Simulation summary

We ran rev-vdW-DF2 on Bi3GeSbTe7 (P3m1) (-1.2% [11-20] uniaxial strain) and found that its mean ε_trans is 0.392 %.
We ran GGA-PBE on InN7Sc3Y3 (R3m) (+1.5% [0001] uniaxial strain) and found that its mean ε_trans is -0.273 %.
When CuMnSb (I-4m2) (-1% [001] uniaxial strain) is calculated with GGA-PBEsol, the mean ε_trans is 0.369 %.
We ran GGA-PBEsol on InMgRuZr (P4mm) (+1.5% [110] uniaxial strain) and found that its mean ε_trans is -0.560 %.
We ran GGA-PBE on FeMnSe2 (P-3m1) (-1.6% [0001] uniaxial strain) and found that its mean ε_trans is 0.484 %.
We ran GGA-PBE on lutetium orthotantalate (P2/c) (+1.5% [100] uniaxial strain) and found that its mean ε_trans is -0.716 %.
When AuFe6Pt (P4/mmm) (+0.75% [110] uniaxial strain) is calculated with GGA-PBEsol, the mean ε_trans is -0.260 %.
When α-Si3N4 (P31c) (-0.5% uniaxial strain along [0001]) is calculated with GGA-PBEsol, the mean ε_trans is 0.116 %.
We ran GGA-PBE on La2NiS4 (I4/mmm) (-1% [001] uniaxial strain) and found that its mean ε_trans is 0.240 %.
When zeta′-Au5Sn (+2% [11-20] uniaxial strain) is calculated with GGA-PBE, the mean ε_trans is -0.804 %.
We ran GGA-PBE on CaMg2Sb2 (P-3m1) (+1% uniaxial strain along [11-20]) and found that its mean ε_trans is -0.255 %.
When S2Se4Sn3 (P3m1) (-0.75% [1-100] uniaxial strain) is calculated with r²SCAN+D3(BJ), the mean ε_trans is 0.207 %.